| formula | system | functional | remark | log10 of the rate constant of the reaction from the adsorbed state in s⁻¹ (250 °C) |
|---|---|---|---|---|
| amorphous Si3N4 with 4.3×10¹⁴ cm⁻² NH2 and 4.3×10¹⁴ cm⁻² NH | reaction N-H* + HfCp(NMe2)3 → N-Hf(C5H5)(NMe2)2* + HNMe2 (HfCp(NMe2)3 = (cyclopentadienyl)tris(dimethylamido)hafnium) at a full inhibitor layer of butyltrihydroxysilane (bound by Si(nBu)(OH)3 + NH2* → SiC4H11O3* + NH3; 3.4 per nm²), less one molecule per cell,, cell footprint 1.16 nm², gas pressure set to 10 Pa | transition-state theory on HSE06-D3(BJ)//r2SCAN+rVV10 | not checked against measurements; an unconfirmed saddle; its edge-sharing tetrahedra may be unusually reactive; one patch of a glass that a learned potential made; the reference layer relaxed to a lower form; the slab has a lower form; with estimated vibrations | -10.3 |